molybdenite (molybdenum disulfide) in P6<sub>3</sub>/mmc, potassium-on-molybdenum substitution (KMo) by G₀W₀@r2SCAN + r2SCAN+rVV10 relaxation energies (remark: not converged with the cell's size; a charge may not be stable; a lower state may be missing; a doubtful quasiparticle; not checked against measurements) => trap level E<sub>t</sub> − E<sub>v</sub> (2-/3-) 1.48 eV
a vacancy of Se beside a vacancy of Se across the layer in free-standing monolayer SnSe (puckered) by r2SCAN+rVV10 (remark: such values missed their lab check) => trap level E<sub>t</sub> − E<sub>v</sub> (0/-) 0.93 eV, trap depth E<sub>c</sub> − E<sub>t</sub> (0/-) 0.46 eV, Fermi-level position of the 0/-1 charge-state transition, with the vacuum level as zero -3.72 eV
2H-tungsten disulfide, boron-on-tungsten substitution (BW) by hybrid DFT (HSE06) (remark: not checked against measurements) => trap level E<sub>t</sub> − E<sub>v</sub> (0/-) 0.34 eV, trap depth E<sub>c</sub> − E<sub>t</sub> (0/-) 1.25 eV, trap level E<sub>t</sub> − E<sub>v</sub> (-/2-) 1.12 eV, trap depth E<sub>c</sub> − E<sub>t</sub> (-/2-) 0.47 eV
α-quartz silica in P3<sub>2</sub>21, gold-on-silicon substitution (AuSi), net spin 1 μB at charge -2 and 0 μB at charge -3, in a metastable form at charge -2 by DD-r2SCAN (remark: an unsure charge correction) => trap level E<sub>t</sub> − E<sub>v</sub> (2-/3-) 8.50 eV, trap depth E<sub>c</sub> − E<sub>t</sub> (2-/3-) 2.08 eV
HZO in P2<sub>1</sub>, carbon-on-zirconium substitution (CZr), an ordered alloy by r2SCAN with HSE06 band edges (remark: the host's gap may be too narrow) => trap level E<sub>t</sub> − E<sub>v</sub> (2-/3-) 4.77 eV, trap depth E<sub>c</sub> − E<sub>t</sub> (2-/3-) 0.94 eV
gallium antimonide, germanium-on-gallium substitution (GeGa) by G₀W₀@r2SCAN + r2SCAN+rVV10 relaxation energies (remark: an unsure finite-size correction; spin-orbit coupling matters here, and is left out; not converged with the cell's size; not checked against measurements) => trap level E<sub>t</sub> − E<sub>v</sub> (+/0) 0.96 eV
Al<sub>3</sub>YN<sub>4</sub> in Cm, nickel at an interstitial site (Ni<sub>i</sub>), an ordered alloy by r2SCAN with HSE06 band edges (remark: a lower state may be missing; less sure for a partly filled d or f shell; the host's gap may be too narrow) => trap level E<sub>t</sub> − E<sub>v</sub> (2+/+) 1.10 eV, trap depth E<sub>c</sub> − E<sub>t</sub> (2+/+) 2.61 eV, trap level E<sub>t</sub> − E<sub>v</sub> (+/0) 1.90 eV, trap depth E<sub>c</sub> − E<sub>t</sub> (+/0) 1.81 eV
zirconia in Pca2<sub>1</sub>, silicon at an interstitial site (Si<sub>i</sub>) by G₀W₀@r2SCAN + r2SCAN relaxation energies (remark: a lower state may be missing; the host's gap may be too narrow; not converged with the cell's size; not checked against measurements) => trap level E<sub>t</sub> − E<sub>v</sub> (2+/0) 4.33 eV